{"formula": "GaAlS2Se", "sg": "Cm", "case": "-1.2% [010] uniaxial strain", "xc": "r²SCAN", "maximum distance from S to its first-shell neighbors [Å]": 2.330, "average transverse strain [%]": 0.241}
{"formula": "Pb6S5", "sg": "C2/m", "case": "-1% isotropic strain within the (001) plane", "xc": "r²SCAN", "maximum distance from S to its first-shell neighbors [Å]": 2.994, "out-of-plane strain normal to (001) [%]": 1.282}